{"compound": "gas-phase insertion Pt(CH3)2(cod) + SiCl2 → Pt(SiCl2CH3)(CH3)(cod)", "system": "cod: 1,5-cyclooctadiene", "method": "PBE0-D3(BJ)//ωB97X-D3(BJ)", "remark": "the same calculation in ωB97M-V missed its lab check on transition metals' reaction enthalpies", "reaction enthalpy ΔH_r (298 K) [kJ/mol]": -282.2}
{"compound": "the gas-phase reaction dmbd → CH3C(CH2)CCH2 + CH3", "system": "dmbd: 2,3-dimethylbutadiene", "method": "r²SCAN+rVV10//PBE0-D3(BJ)", "heat of reaction, ΔH, at 298 K [kJ/mol]": 344.2}
{"compound": "gas-phase reaction Ta(CH3)3Cl2 → Ta(CH3)2Cl2 + CH3", "method": "RPBE//PBE0-D3(BJ)", "remark": "not checked against measurements", "heat of reaction, ΔH, at 298 K [kJ/mol]": 216.7}
{"compound": "gas-phase reaction NbH3Cp2 → NbH2Cp2 + H", "method": "optB88-vdW//PBE0-D3(BJ)", "remark": "not checked against measurements", "heat of reaction, ΔH, at 298 K [kJ/mol]": 261.2}